Calculations on the homogeneous gas-phase protolytic reaction between Hf(NH2)F3 and NH3 producing Hf(NH2)2F2 and HF with ωB97M-V//ωB97X-D3(BJ) (remark: this method missed its lab check on transition metals' reaction enthalpies) yield an enthalpy of reaction at 298 K of 110.8 kJ mol⁻¹, a Δ_rG(100 °C, 1 bar) of 113.0 kJ mol⁻¹, a Δ_rG(200 °C, 1 bar) of 113.1 kJ mol⁻¹, a Δ_rG(300 °C, 1 bar) of 112.8 kJ mol⁻¹ and a Δ_rG(400 °C, 1 bar) of 112.4 kJ mol⁻¹.
Calculations on the gas-phase ligand exchange Ru(EtCp)(dmpd) + AlCl3 → Ru(EtCp)Cl + Al(dmpd)Cl2 (dmpd: 2,4-dimethylpentadienyl) with PBE0-D3(BJ)//ωB97X-D3(BJ) (remark: not checked against measurements) yield an enthalpy of reaction at 298 K of 161.4 kJ mol⁻¹.
Calculations on the homogeneous gas-phase protolytic reaction between W(NH2)2Br3 and NH3 producing W(NH2)3Br2 and HBr with r2SCAN-D4//ωB97X-D3(BJ) (remark: the same calculation in ωB97M-V missed its lab check on transition metals' reaction enthalpies; strong spin-orbit coupling is left out) yield an enthalpy of reaction at 298 K of 33.3 kJ mol⁻¹.
With ωB97M-V//ωB97X-D3(BJ), we obtain for Hf(N(CH3)2)4 + CH3 → Hf(CH3NCH2)(N(CH3)2)3 + CH4 (gas-phase abstraction) (remark: this method missed its lab check on transition metals' reaction enthalpies) an enthalpy of reaction at 298 K of -67.3 kJ mol⁻¹, a Δ_rG(100 °C, 1 bar) of -70.3 kJ mol⁻¹, a Δ_rG(200 °C, 1 bar) of -71.3 kJ mol⁻¹, a Δ_rG(300 °C, 1 bar) of -72.3 kJ mol⁻¹ and a Δ_rG(400 °C, 1 bar) of -73.4 kJ mol⁻¹.
Calculations on the gas-phase reaction of ZrCl4 with CH3C(O)OH to form Zr(CH3C(O)O)Cl3 by proton transfer and HCl elimination with PBE0-D3(BJ)//ωB97X-D3(BJ) (remark: the same calculation in ωB97M-V missed its lab check on transition metals' reaction enthalpies) yield an enthalpy of reaction at 298 K of -7.0 kJ mol⁻¹.
With r2SCAN-D4//PBE0-D3(BJ), we obtain for the gas-phase reaction cyclo[C(CHCHO)CHCHCHCH] → cyclo[C(CHCO)CHCHCHCH] + H a reaction enthalpy at 298 K of 282.9 kJ mol⁻¹.
With PBE0-D3(BJ)//ωB97X-D3(BJ), we obtain for the gas-phase protolysis SiH(N(CH3)2)(NH2)2 + NH3 → Si(N(CH3)2)(NH2)3 + H2 an enthalpy of reaction at 298 K of -54.3 kJ mol⁻¹.
With PBE0-D3(BJ)//ωB97X-D3(BJ), we obtain for ZrCl4 + SiF4 → ZrCl3F + SiClF3 (gas-phase ligand exchange) (remark: not checked against measurements) an enthalpy of reaction at 298 K of 32.6 kJ mol⁻¹.